Calculated properties

aqueous cleavage of the Si-As bond of Si(OH)3-AsH2 (a cluster model of arsenic-doped silicon) by F⁻, 3 additional explicit water molecules, 1 M etchant, associative mechanism / ωB97M-V/SMD//B3LYP-D4 (remark: this method missed its lab check; the change with temperature is unreliable) / ΔG‡(80 °C, largest rise from reactants or any earlier minimum) 50.7 kJ mol⁻¹ / log10(k_Eyring/s⁻¹) per bond at 80 °C with 1 mol/L etchant 5.4
hydrolytic cleavage by liquid water of the Si–N bond in Si(OSiH₃)₃-NHSiH₃ (a molecular model of SiO_xN_y), associative mechanism, in pure water, 3 extra water molecules treated explicitly / ωB97M-V/SMD//B3LYP-D4 (remark: this method missed its lab check; the change with temperature is unreliable; ωB97M-V's Si-N barriers are far below those from measured etch rates) / ΔG‡(80 °C, largest rise from reactants or any earlier minimum) 92.5 kJ mol⁻¹ / log₁₀(k_TST/s⁻¹) per bond (pure H₂O, 80 °C) -0.8 / ΔG‡(160 °C, largest rise from reactants or any earlier minimum) 109.4 kJ mol⁻¹ / log₁₀(k_TST/s⁻¹) per bond (pure H₂O, 160 °C) -0.2